Calculated properties

We ran TASK on the (010) surface of GaAlAsSb (space group Pmc21) (21.6 Å film) and found that its ionization potential is 4.81 eV.
We ran r²SCAN+rVV10 on the (100) surface of Al3AsSb2 (space group I-4m2, #119) (t_film = 10.6 Å) and found that its ionization potential is 5.11 eV.
We ran r²SCAN on the (010) surface of Pb4SnS2Se3 (space group Cm, #8) (t_film = 8.5 Å) and found that its ionization potential is 4.55 eV.
We ran r²SCAN+D3(BJ)-ATM on the (110) surface of VAlO3 (space group P21/m, #11) (t_film = 10.4 Å) (remark: not the ground state) and found that its ionization potential is 4.93 eV.
When a 2D slab of Si2Se is calculated with SG4, the ionization potential is 4.63 eV.
When the (110) surface of ordered Cd0.5Zn0.5Te (space group Pmc21, #26) (t_film = 7.7 Å) is calculated with r²SCAN, the ionization potential is 5.52 eV.
We ran LDA on the (110) surface of KHSeO3 (space group P-1) (10.0 Å film) and found that its ionization potential is 6.82 eV.
When a (11-20) film of KScSe2 (about 14 Å thick (on the ordered crystal's own axes)) is calculated with HSE12, the ionization potential is 5.10 eV.
We ran HSE on the (110) surface of magnesium boron nitride (Mg3BN3) (space group P4/mmm, #123) (t_film = 10.9 Å) and found that its ionization potential is 4.26 eV.
We ran r²SCAN+D3(BJ) on the (101) surface of LaZnPO (space group P4/nmm, #129) (t_film = 7.3 Å) and found that its ionization potential is 3.07 eV.
When a (110)-cut slab of ordered AlP0.5As0.5 (≈8-Å-thick layer) is calculated with r²SCAN, the ionization potential is 5.83 eV.
When a (100)-cut slab of Rb2NiH4 (thickness: approx. 9 Å, indexing: ordered cell, substitution: F for outermost H) is calculated with r²SCAN, the ionization potential is 4.09 eV.
When the (11-20) surface of InGaNAs (space group R3m, #160) (t_film = 9.3 Å) is calculated with r²SCAN, the ionization potential is 4.80 eV.
We ran GGA-PBEsol on the (100) surface of KAg2PSe4 (space group I-42m, #121) (t_film = 3.4 Å) and found that its ionization potential is 5.26 eV.
We ran r²SCAN on the (11-20) surface of zinc telluride (ZnTe) (space group P6422, #181) (t_film = 11.4 Å) and found that its ionization potential is 5.03 eV. In experiments on ZnTe (cubic), the ionisation energy is 5.76 eV (298 K, photoelectric threshold).
We ran HSE12s on the (110) surface of LaOH (space group F-43m, #216) (t_film = 9.9 Å) and found that its ionization potential is 5.02 eV.